Calculated properties

1. AgCuIn (Imm2), at 3 GPa: vdW-DF calculated band gap 0.00 eV